TPSS predicts that Mg2Ag3In3 [P-6m2, hexagonal] has a density of states within about 0.2 eV of the Fermi energy of 0.297 states/eV per atom.
PBE+D3 predicts that Ag6InBi [Pmm2, orthorhombic] has a density of states within about 0.2 eV of the Fermi energy of 0.314 states/eV per atom.
DFT-PBEsol gives PbRuP2 [R3m, rhombohedral] (at 6 GPa) a density of states within about 0.2 eV of the Fermi energy of 0.595 states/eV per atom and a mean Fermi velocity ⟨vF⟩ of 4.648 10⁵ m/s.
DFT-PBE gives ZrTi2VC4 [Pmmm, orthorhombic] a density of states within about 0.2 eV of the Fermi energy of 0.322 states/eV per atom.
DFT-r2SCAN gives Ba2CdGeO5 [Pmm2, orthorhombic] (at 12 GPa) a density of states within about 0.2 eV of the Fermi energy of 0.152 states/eV per atom.
DFT-PBE gives Co3Fe [Pm-3m, cubic] a density of states within about 0.2 eV of the Fermi energy of 1.014 states/eV per atom, a mean Fermi velocity ⟨vF⟩ of 3.148 10⁵ m/s, a spin polarization P close to the Fermi level of -67.01 %, a VRH shear modulus G of 87.36 GPa, an aggregate Young's modulus Y (VRH) of 229.4 GPa and a second-order elastic constant C11 of 267.4 GPa.
PW91 predicts that GePb7 [P-43m, cubic] has a density of states within about 0.2 eV of the Fermi energy of 0.284 states/eV per atom.
DFT (LDA) predicts that HfCd [P4/nmm, tetragonal] has a density of states within about 0.2 eV of the Fermi energy of 0.577 states/eV per atom and a mean Fermi velocity ⟨vF⟩ of 4.491 10⁵ m/s.